Crystal; System; Functional; Remark; IR intensity gained per cell (single-line equivalent at equal height) [km/mol]
(101) surface of α-cristobalite SiO₂ with 4.9 Q³ silanols/nm²; gain peak (mostly the O-H stretch of weakly hydrogen-bonded OH bonded to Si) in the infrared difference spectrum (after less before, reacting groups only, field normal to the surface, 20 cm-1 line width) of the step O-H* + Si(nPr)(OMe)3 → O-Si(OMe)3* + C3H8, cell area 1.6 nm²; r²SCAN+rVV10; "not checked against measurements; the product may have lower forms"; 8.4
bare β-Si3N4(0001); "gain peak (mostly the antisymmetric deformation of CH3 bonded to N; the higher in wavenumber of 2 such) in the infrared difference spectrum (after less before, reacting groups only, field normal to the surface, 20 cm-1 line width) of the step SiMe3(NMe2) → SiMe3* + NMe2*, 1.5 nm² cell"; r²SCAN+rVV10; "not checked against measurements; the product may have lower forms"; 12
otherwise hydrogen-saturated 2×1 silicon (001) surface; gain peak (mostly the antisymmetric As-H stretch of AsH2 bonded to Ge) in the infrared difference spectrum (after less before, reacting groups only, field normal to the surface, 20 cm-1 line width) of the step AsH3(g) → AsH2* + H* (at the two atoms of one dimer (bare Ge and bare Ge)), cell area 2.4 nm²; r²SCAN+rVV10; "not checked against measurements; the product may have lower forms"; 5.0
adsorbate-free Ir(111); "gain peak (mostly the antisymmetric C-H stretch of CH3 bonded to C; the higher in wavenumber of 2 such) in the infrared difference spectrum (after less before, reacting groups only, field normal to the surface, 20 cm-1 line width) of the step ZnEt2 → ZnEt* + Et*, cell area 1.0 nm²"; r²SCAN+rVV10; "not checked against measurements; noisy force constants; the product may have lower forms"; 15
Ru(0001) surface with a (2×2) overlayer of O in hcp hollows at 0.25 ML coverage; "gain peak (mostly the antisymmetric deformation of CH3 bonded to N; the 2nd highest in wavenumber of 3 such) in the infrared difference spectrum (after less before, reacting groups only, field normal to the surface, 20 cm-1 line width) of the step Hf(NMe2)4 → Hf(NMe2)3* + NMe2*, cell area 1.0 nm²"; r²SCAN+rVV10; "not checked against measurements; the product may have lower forms"; 5.7